Computed values

According to G0W0 from r2SCAN, before the exciton, Cs₃BAs₂ (C2/c) has a calculated QP gap Eg (G₀W₀, no e–h interaction) of 2.91 eV.
According to G0W0 from r2SCAN, before the exciton, Li₂ThN₂ (P3̄m1) has a calculated QP gap Eg (G₀W₀, no e–h interaction) of 3.41 eV.
According to G0W0 from r2SCAN, before the exciton, Sc2MoO6 (P312) has a calculated QP gap Eg (G₀W₀, no e–h interaction) of 3.65 eV.
According to G0W0 from r2SCAN, before the exciton, K₃Au₃P₂ (R3̄m) has a calculated QP gap Eg (G₀W₀, no e–h interaction) of 1.91 eV.
At the G0W0 from r2SCAN, before the exciton level, CdZr(BO3)2 (R-3) shows a calculated QP gap Eg (G₀W₀, no e–h interaction) of 6.44 eV.
At the G0W0 from r2SCAN, before the exciton level, cubic perovskite LiSrH₃ shows a calculated QP gap Eg (G₀W₀, no e–h interaction) of 3.94 eV.